DFT results

r²SCAN+rVV10 predicts that hydroxylated monoclinic HfO2 (001) surface with 7.6 bridging OH/nm², after uptake of 1.9 HCl/nm² (1.05 nm² supercell) has a VBM position of the slab on the absolute vacuum scale of -7.29 eV and a conduction band minimum of the slab relative to vacuum of -2.78 eV.
r²SCAN+rVV10 predicts that the reaction Si3H8(g) → Si3H7* + H* (dissociative adsorption) at two bonded surface atoms (bare Si and bare Si) on otherwise H-terminated Si(110) (cell area 1.25 nm²) (remark: its k-points omit Γ, so the gap may be too wide) has an E_HOMO − E_vac of the slab before the reaction step of -5.14 eV and a vacuum-referenced LUMO level of the slab prior to the reaction of -4.16 eV.
HSE06-D3(BJ)//r²SCAN+rVV10 predicts that GaN(0001) with θ(OH) = 0.75 and θ(H2O) = 0.25 per top-layer Ga atom (surface cell area 1.05 nm²) (remark: the polar slab has an unscreened field; the slab has a lower form) has a highest occupied Kohn-Sham eigenvalue of the slab, measured from the vacuum level of -7.20 eV and a conduction band minimum of the slab relative to vacuum of -3.44 eV.
r²SCAN+rVV10 predicts that the etch step *Ti + *OH + HBr(g) → *Ti-Br + H2O(g) (HBr turning OH into H2O; once the site has reacted with 1 HBr) on TiO2(101) (anatase, clean surface) (cell area 1.16 nm²) has a highest occupied orbital energy ε_HOMO of the slab relative to E_vac (post-step, any volatile product removed) of -7.30 eV, a slab LUMO energy vs. vacuum after reaction, with any gas-phase product removed of -5.44 eV and a change in perpendicular dipole moment per cell from the starting surface to the end of the step (positive towards the vacuum, any evolved gas removed) of -0.09 e Å.
r²SCAN+rVV10 predicts that a full inhibitor layer of acetic acid (bound by AcOH + OH* → C2H3O2* + H2O) on OH-terminated amorphous SiO2 (4.1 OH nm⁻²) (1.45 nm² surface unit cell, packing density 3.4 molecules/nm²) (remark: one patch of a glass that a learned potential made; the slab has a lower form) has a highest occupied Kohn-Sham eigenvalue of the slab, measured from the vacuum level of -6.75 eV and a conduction band minimum of the slab relative to vacuum of -1.45 eV.
HSE06//r²SCAN+rVV10 gives H-adsorbed Ge(100) (θ = 9.4 H/nm², clean starting surface: p(2×2), buckled dimers) (1.28 nm² supercell) (remark: a rebuilt layer, which a real surface needn't reach; r2SCAN+rVV10 missed its lab check on level shifts) a VBM position of the slab on the absolute vacuum scale of -5.10 eV and a conduction band minimum of the slab relative to vacuum of -3.16 eV.
r²SCAN+rVV10 predicts that the initially bare (10-10) surface of wurtzite ZnO, with 1.5 nm⁻² O each replaced by 2 Br (1.34 nm² supercell) has a VBM position of the slab on the absolute vacuum scale of -6.41 eV and a conduction band minimum of the slab relative to vacuum of -5.07 eV.
r²SCAN+rVV10 predicts that a neutral In atom on Al's site in clean AlN(0001) (2×2) Al-adatom surface (cell area 1.00 nm²) (remark: its k-points omit Γ, so the gap may be too wide) has a highest occupied level of the slab (with In in the top atomic layer (a threefold site), relative to vacuum) of -4.50 eV, a lowest unoccupied level of the slab (with In in the top atomic layer (a threefold site), relative to vacuum) of -3.59 eV, a highest occupied level of the slab (with In in the third atomic layer, relative to vacuum) of -4.43 eV and a lowest unoccupied level of the slab (with In in the third atomic layer, relative to vacuum) of -3.06 eV.
r²SCAN+rVV10 gives the etch step (*Ge)(*Si)SiF2 + HF(g) → (*Ge)SiF3 + *SiH (HF breaking the Si-Si back bond; once the site has reacted with 1 F2) on F-covered Si0.5Ge0.5(100) surface (2×1, 1 F on each dimer atom) (at the Si that starts bonded to F at 1.59, F at 1.59, Si at 2.34 and Ge at 2.38 Å, whose 2.34 Å bond breaks, 1.22 nm² cell) (remark: its k-points omit Γ, so the gap may be too wide; one random arrangement of the alloy) an E_HOMO − E_vac of the slab before reaction of -7.05 eV and an E_LUMO − E_vac of the slab before reaction of -5.57 eV.
HSE06//r²SCAN+rVV10 predicts that monolayer MoS2 (1.40 nm² cell) has a VBM position of the slab on the absolute vacuum scale of -6.38 eV and a conduction band minimum of the slab relative to vacuum of -4.23 eV.
r²SCAN+rVV10 predicts that the etch step HF(g) → F (on 1 Al) + H (on 1 N) (HF splitting its H-F bond, starting over Al and N) on bare AlN(10-10) (0.93 nm² cell) has an E_HOMO − E_vac of the slab before reaction of -5.85 eV, an E_LUMO − E_vac of the slab before reaction of -2.73 eV and a change in the slab's outward dipole per simulation cell from the unreacted surface to the products before desorption of -0.23 e Å.
HSE06//r²SCAN+rVV10 gives fluorinated bixbyite In2O3(111) at 3.4 bridging F per square nanometre, following replacement of 1.7 O per square nanometre by 2 F apiece (1.78 nm² supercell) a VBM position of the slab on the absolute vacuum scale of -8.18 eV and a conduction band minimum of the slab relative to vacuum of -5.38 eV.
HSE06//r²SCAN+rVV10 predicts that the initially clean α-Al2O3(0001) surface with 5.1 O atoms per nm² each replaced by 2 Cl (1.37 nm² supercell) (remark: a rebuilt layer, which a real surface needn't reach) has a VBM position of the slab on the absolute vacuum scale of -8.74 eV and a conduction band minimum of the slab relative to vacuum of -4.45 eV.
r²SCAN+rVV10 predicts that the etch step (*N)SiF3 + HF(g) + HF(g) → *NH + HF(g) + SiF4(g) (HF breaking the last Si-N back bond, with a second HF as the proton's relay; once the site has reacted with 2 HF) on Si3N4 (amorphous, surface F: 4.3 nm⁻², surface NH: 4.3 nm⁻²) (surface Si with pre-reaction bonds to F of 1.57, 1.57 and 1.58 Å and to N of 1.68 Å, of which the 1.68 Å one breaks, lateral cell area 1.16 nm²) (remark: one patch of a glass that a learned potential made; one site of one small amorphous model; the reference surface relaxed to a lower form; the surface is metastable, as it has a lower form) has an E_HOMO − E_vac of the slab before reaction of -6.39 eV and an E_LUMO − E_vac of the slab before reaction of -2.17 eV.
r²SCAN+rVV10 gives bare 2×1-reconstructed diamond(100), dimers symmetric, following oxygen adsorption to 4.0 × 10¹⁴ cm⁻² (1.01 nm² supercell) (remark: a rebuilt layer, which a real surface needn't reach; its electronic state is in doubt; r2SCAN+rVV10's magnetism here may be an artefact; this method missed its lab check on level shifts) a VBM position of the slab on the absolute vacuum scale of -7.03 eV and a conduction band minimum of the slab relative to vacuum of -5.10 eV.
r²SCAN+rVV10 gives a neutral Bi atom on Si's site in (2×1) phase of H-capped Si(001) (cell area 2.36 nm²) (remark: its k-points omit Γ, so the gap may be too wide; the dopant has lost some of that site's bonds) a highest occupied level of the slab (with Bi in the top atomic layer, relative to vacuum) of -4.97 eV and a lowest unoccupied level of the slab (with Bi in the top atomic layer, relative to vacuum) of -3.86 eV.
r²SCAN+rVV10 gives initially bare monoclinic ZrO2(-111), after adsorbing 5.3 HCl per nm² (1.33 nm² cell) (remark: a rebuilt layer, which a real surface needn't reach) a VBM position of the slab on the absolute vacuum scale of -7.86 eV and a conduction band minimum of the slab relative to vacuum of -4.01 eV.
r²SCAN+rVV10 gives the reaction Ga (adatom) + Sb (top layer) → Ga (top layer) + Sb (adatom) (incorporation of an adatom) on clean Si(001)-2×1, with its top layer of Sb (cell area 2.36 nm²) (remark: its k-points omit Γ, so the gap may be too wide) a highest occupied level of the slab (with Ga as an adatom, relative to vacuum) of -4.86 eV, a lowest unoccupied level of the slab (with Ga as an adatom, relative to vacuum) of -4.18 eV, a highest occupied level of the slab (with Ga in the top layer, and the Sb atom that it displaced as an adatom nearby, relative to vacuum) of -5.36 eV and a lowest unoccupied level of the slab (with Ga in the top layer, and the Sb atom that it displaced as an adatom nearby, relative to vacuum) of -4.38 eV.